DFT (PBEsol) gives ordered ZnSe₀.₂₅Te₀.₇₅ (space group No. 160) (remark: doubtful) a static permittivity of 12.
DFT (PBEsol) predicts that Ba₂AlSbO₆ (space group No. 225) has a static permittivity of 18.
DFT (PBEsol) gives HP-bismuth oxide (-1.6% (0001) biaxial strain) a static permittivity of 56. In experiments on unstrained Bi2O3 (P21/c), the static permittivity is 18.2 (298 K, at 2 MHz).
DFT (r2SCAN) gives Al₂CS (space group No. 122) a static permittivity of 10.
DFT (PBEsol) predicts that zinc-blende ZnSe (space group No. 216) (-1.5% [001] uniaxial strain) (remark: doubtful) has a static permittivity of 10. When unstrained ZnSe (zincblende, F-43m) is measured, the static permittivity is 9.2.
DFT (PBEsol) gives PoAlGaO₄ (space group No. 119) (remark: doubtful) a static permittivity of 8.
DFT (r2SCAN) gives Cs₂CoS₂F (space group No. 164) (+1.5% [0001] uniaxial strain) a static permittivity of 11.
DFT (PBEsol) gives BeCa₂O₃ (space group No. 44) (remark: doubtful: two programs disagree under PBEsol) a static permittivity of 95.